rSCAN run on trigonal Al2NP (P3m1), (11-20) facet, 6.9 Å film finished: electron affinity (EA) = 3.63 eV
r2SCAN run on WC-type NbN (P-6m2), (11-20) surface, 14.8 Å film (remark: doubtful: it includes the strain energy of another functional's geometry) finished: specific surface energy = 3.17 J/m^2
PBEsol run on NaLiTa2O6 (R3), Hf substituting for Ta (site 2 of 2), 1 in 8 finished: max. atomic spin moment m_s = 0.109 Bohr magnetons
PET-MAD-S 1.6 (machine-learned potential) run on hexagonal Hf4AlN3 (P63/mmc), v(Hf)^0 center (6-fold site), 48-atom cell, from the pure elements finished: formation energy = 1.88 eV
PET-MAD-S 1.6 (machine-learned potential) run on tetragonal WAlBi (I4mm), (100) facet, 3.5 Å film (remark: doubtful: the cells may differ in a second way, such as a distortion that only some of them made, so their differences needn't come from the stated change) finished: specific surface energy = 1.33 J/m^2
LDA run on In4GaSb4As (Imm2) finished: volume per atom = 31.2 A^3/atom
WC run on tetragonal MoGeSi (I4mm), (110) facet, 11.6 Å film finished: mean density of states in a window of roughly ±0.2 eV centred on E_F = 0.583 states/eV per atom
PBE+D3 run on trigonal CdZn2SeTe2 (P3m1), (11-20) facet, 8.5 Å film finished: electron affinity (EA) = 3.69 eV